OsAl [Pm-3m], P_{i} defect, in 1 bar PH3 + 1 bar H2, provided no compound precipitates
functional: PBEsol on rescaled r²SCAN geometries
remark: not checked against measurements
base-10 logarithm of the solid solubility of phosphorus at 100 °C in atoms per matrix atom: -46.3
base-10 logarithm of the solid solubility of phosphorus at 400 °C in atoms per matrix atom: -25.5
base-10 logarithm of the solid solubility of phosphorus at 800 °C in atoms per matrix atom: -15.7

niobium trialuminide [I4/mmm], P_{i} defect, in 1 bar PH3 + 1 bar H2, provided no compound precipitates
functional: RPBE on rescaled r²SCAN geometries
remark: not checked against measurements
base-10 logarithm of the solid solubility of phosphorus at 100 °C in atoms per matrix atom: -52.6
base-10 logarithm of the solid solubility of phosphorus at 400 °C in atoms per matrix atom: -28.7
base-10 logarithm of the solid solubility of phosphorus at 800 °C in atoms per matrix atom: -17.6

tungsten carbide [P-6m2], P_{i} defect, P_C plus the kicked-out C atom, p_PH3 = p_H2 = 1 bar, competing compounds not considered
functional: RPBE on rescaled r²SCAN geometries
remark: not checked against measurements; the small cell strains the interstitial, raising its energy
base-10 logarithm of the solid solubility of phosphorus at 100 °C in atoms per matrix atom: -78.4
base-10 logarithm of the solid solubility of phosphorus at 400 °C in atoms per matrix atom: -43.1
base-10 logarithm of the solid solubility of phosphorus at 800 °C in atoms per matrix atom: -26.7

TiSi2 [Cmcm], interstitial P, P takes a site of Si and pushes that atom out, under 1 bar of P2, if no compound forms
functional: RPBE on rescaled r²SCAN geometries
remark: not checked against measurements; the lowest interstitial has a host atom off its site, which may take a high barrier to reach; in the undisturbed crystal it would dissolve less, bind to vacancies more strongly and perhaps move faster
base-10 logarithm of the solid solubility of phosphorus at 100 °C in atoms per matrix atom: -52.9
base-10 logarithm of the solid solubility of phosphorus at 400 °C in atoms per matrix atom: -31.3
base-10 logarithm of the solid solubility of phosphorus at 800 °C in atoms per matrix atom: -21.2

iridium oxide [P42/mnm], P_{i} defect, P2 partial pressure of 1 bar, provided no compound precipitates
functional: r²SCAN+rVV10 on rescaled r²SCAN geometries
remark: not checked against measurements
base-10 logarithm of the solid solubility of phosphorus at 100 °C in atoms per matrix atom: -14.6
base-10 logarithm of the solid solubility of phosphorus at 400 °C in atoms per matrix atom: -10.4
base-10 logarithm of the solid solubility of phosphorus at 800 °C in atoms per matrix atom: -8.5